Computed values

* NbSi₇C₈ in P3m1, No. 156: PBE electronic DOS in a window of about ±0.4 eV centered on the Fermi energy 0.132 states/eV per atom
* ordered CdSe₀.₂₅Te₀.₇₅ in Pm, No. 6: r²SCAN atomic volume 33.6 A^3/atom
* HfWTi₂O₈ in Cm, No. 8: LDA formation energy from the elements -3.14 eV/atom
* ordered Sn₀.₂₅Ge₀.₅Si₀.₂₅O₂ in Pmmm, No. 47: PBE longest O bond length in the first coordination shell 1.990 Å